A neutral V vacancy in TaNbVN3 (P3) (36-atom cell, from the pure elements) was studied in SevenNet-0 (machine-learned potential), where its formation energy E_f equals 2.76 eV.
Within PET-OMAD-S (machine-learned potential), the neutral S self-interstitial in ZnS (zinc sulphide) (Cm, monoclinic) (supercell of 30 atoms, under zinc-rich conditions) is found to have a formation energy E_f of 3.92 eV.
Within DFT (PBEsol), a neutral vacancy on the Hf sublattice in monoclinic hafnia (P2_1/c, monoclinic) (supercell of 24 atoms, under hafnium-rich conditions) (remark: doubtful: it includes the strain energy of another functional's geometry) is found to have a formation energy E_f of 16.76 eV.
Within SevenNet-0 (machine-learned potential), a neutral vacancy on the Al sublattice (site 1 of 2) in In2AlAs3 (P3m1, trigonal) (supercell size: 48 atoms, reference: pure elements) is found to have a formation energy E_f of 2.43 eV.
A neutral N interstitial in wurtzite AlN (P63mc) (48-atom cell, N-rich) was studied in DFT (PBE), where its formation energy E_f equals 4.74 eV.
A neutral vacancy on the N sublattice in GeSi2N4 (I-42d, tetragonal) (supercell size: 28 atoms, reference: pure elements) was studied in DFT (PBE), where its formation energy E_f equals 3.95 eV.
Within DFT (PBE), the neutral Li interstitial in α-quartz silicon dioxide (supercell of 27 atoms, under silicon-rich conditions) is found to have a formation energy E_f of 1.35 eV.
Within PBE+D3(BJ), a neutral vacancy on the Se sublattice (site 1 of 5) in Pt3TeSe5 (P3m1, trigonal) (supercell size: 36 atoms, reference: pure elements) is found to have a formation energy E_f of 1.99 eV.
Within MACE-MPA-0 (machine-learned potential), neutral Ge on the Sc site (site 2 of 2) in GeSc2Te4 (I-4m2, tetragonal) (supercell size: 35 atoms, reference: pure elements) is found to have a formation energy E_f of 3.05 eV.
Within DFT (PBEsol), a neutral vacancy on the O sublattice (6-fold site) in SrTiO3 (STO) (P6_3/mmc, hexagonal) (supercell size: 30 atoms, reference: pure elements) is found to have a formation energy E_f of 4.91 eV.
Within DFT (PBEsol), a neutral vacancy on the H sublattice (next to 2 Cs and 4 Rb) in ordered Cs0.25Rb0.75H (Pm-3m, cubic) (supercell size: 32 atoms, reference: pure elements) is found to have a formation energy E_f of 0.88 eV.
Within DFT (PBE), a neutral vacancy on the C sublattice (site 3 of 3) in TaC (tantalum monocarbide) (P6_3mc, hexagonal) (supercell of 36 atoms, under tantalum-rich conditions) is found to have a formation energy E_f of 1.33 eV.
Within SevenNet-0 (machine-learned potential), a neutral vacancy on the Al sublattice in Ga2AlPSb2 (P3m1, trigonal) (supercell size: 24 atoms, reference: pure elements) is found to have a formation energy E_f of 1.05 eV.
Within DFT (r2SCAN), a neutral vacancy on the As sublattice in In3P2As (I-4m2, tetragonal) (supercell size: 30 atoms, reference: pure elements) (remark: doubtful: it includes the strain energy of another functional's geometry) is found to have a formation energy E_f of 3.15 eV.
Within PET-OMat-S (machine-learned potential), a neutral Mn vacancy in CuMnSb (I-4m2) (24-atom cell, from the pure elements) (remark: doubtful) is found to have a formation energy E_f of -0.82 eV.
Neutral B on the C site (site 1 of 3) in LiBC5 (Amm2, orthorhombic) (supercell size: 28 atoms, reference: pure elements) was studied in WC (remark: doubtful: it includes the strain energy of another functional's geometry), where its formation energy E_f equals 1.07 eV.
A neutral vacancy on the Hf sublattice in ordered Hf0.5Zr0.5O2 (P-4m2, tetragonal) (supercell size: 24 atoms, reference: pure elements) was studied in DFT (PBEsol), where its formation energy E_f equals 16.76 eV.
Within PET-OMat-S (machine-learned potential), a neutral vacancy on the Zr sublattice (site 3 of 3) in Zr4CN3 (P4/mmm, tetragonal) (in-plane strain: +2.4% biaxial, plane: (001), cell size: 32 atoms, μ_i = μ_i(pure element)) is found to have a formation energy E_f of 4.43 eV.
A neutral vacancy on the Nb sublattice in A15 niobium-germanium (Pm-3n, cubic) (supercell of 32 atoms, under germanium-rich conditions) was studied in MACE-MPA-0 (machine-learned potential), where its formation energy E_f equals 1.69 eV.
A neutral O interstitial in fcc La (Fm-3m) (36-atom cell, from the pure elements) was studied in MACE-MPA-0 (machine-learned potential), where its formation energy E_f equals -5.92 eV.
Within SevenNet-0+D3(BJ) (machine-learned potential), the neutral H interstitial in ordered Al1.5Ga0.5O3 (R3, rhombohedral) (supercell size: 40 atoms, reference: pure elements) is found to have a formation energy E_f of 1.62 eV.
Within MACE-MPA-0+D3(BJ) (machine-learned potential), a neutral O vacancy in ferroelectric LiTaO3 (R3c) (40-atom cell, from the pure elements) is found to have a formation energy E_f of 6.58 eV.
A neutral vacancy on the Ru sublattice in ZrRuO4 (Cmmm, orthorhombic) (supercell size: 24 atoms, reference: pure elements) was studied in PET-OMat-S (machine-learned potential), where its formation energy E_f equals 3.79 eV.
A neutral vacancy on the Zr sublattice (site 2 of 2) in Zr4WC5 (R-3m, rhombohedral) (supercell size: 30 atoms, reference: pure elements) was studied in WC (remark: doubtful: it includes the strain energy of another functional's geometry), where its formation energy E_f equals 9.54 eV.